[HSE06 (on a learned potential's structures, which DFT didn't relax again where its forces were small, with any size correction from that potential's own relaxations, and in HSE06's lattice)] Ni2Ge3O8 (space group #12): HSE06-calculated migration energy E_m of Cu_i along the easiest route = 0.309 eV
[DD-RSH-CAM with spin-orbit coupling] AgZn2AlSe4 (space group I-42m): calculated band gap = 2.75 eV